Calculated properties

ZnLiN in P63mc
functional: rev-vdW-DF2
magnetic moment: 0.0 μB/atom

VMgNaO4 in Cmcm
functional: r2SCAN meta-GGA
formation energy per atom: -2.7 eV atom⁻¹